Formula	Symmetry	Theory	Result
La$_6$GeSi$_2$Br$_3$	#12	r2SCAN+rVV10	real permittivity ε′ at 633 nm 6.0; imaginary part of the dielectric function at 633 nm 6.6
Pa$_2$HgBaO$_7$	#119	DFT-r2SCAN	volume 17 Å3/atom
Sn$_4$In$_2$NiSr$_2$	#139	DFT-r2SCAN	volume 26 Å3/atom
Ru$_2$LaGeC	#63	DFT-r2SCAN	computed bandgap 0.0 eV
MgRb$_3$Cs$_3$Cl$_8$	#166	r2SCAN+rVV10	minimum Mg–Cl interatomic distance 2.57 Å; minimum Rb–Cl interatomic distance 3.21 Å; minimum Cs–Cl interatomic distance 3.38 Å
Ga$_2$Zn$_4$Ca$_3$	#12	DFT-r2SCAN	real permittivity ε′ at 633 nm -13; imaginary part of the dielectric function at 633 nm 14
Cu$_2$TaTiSi$_4$	#99	DFT-r2SCAN	unscreened Drude plasma energy 3.08 eV; minimum Drude plasma frequency over polarization directions 1.66 eV; ħω of the lowest plasmon 19.41 eV; absorptance averaged over the solar spectrum in the opaque limit 46 %; daylight transmittance of a 10 nm film 20 %; width of the hyperbolic frequency range 0.00 eV
AlGaZn$_2$Sr	#44	DFT-r2SCAN	absorption cross section per unit volume of a small sphere in water from 400 to 700 nm 14 μm²/μm³; absorption cross section per unit volume of a small sphere in water from 700 to 1350 nm 7.7 μm²/μm³
Np$_2$AcK$_3$Te$_6$	#12	DFT-HSE06	computed minimum vertical gap between the valence and conduction bands 2.09 eV
CuAg$_2$TeSe$_4$	#82	r2SCAN+rVV10	average imaginary part of the interband relative permittivity (800–2500 nm) 8.6
Cs$_4$GeSiS$_6$	#8	DFT-HSE06	computed bandgap 3.7 eV
PdRhLa$_2$	#11	DFT-r2SCAN	average imaginary part of the interband relative permittivity (800–2500 nm) 20